| Formula | Theory | Remark | Exchange rate per path with a surface atom at 25 °C [s⁻¹] | Exchange rate per path with a surface atom at 100 °C [s⁻¹] | Exchange rate per path with a surface atom at 250 °C [s⁻¹] | Exchange rate per path with a surface atom at 400 °C [s⁻¹] |
|---|---|---|---|---|---|---|
| isolated Al(ads) on biaxially strained Cu(100) (ε = −1.5%, compressive) | transition-state theory on PBEsol with r2SCAN+rVV10's prefactor | not checked against measurements; the prefactor is assumed, and may be tenfold off | 0.036 | 26 | 49000 | 3.2e+06 |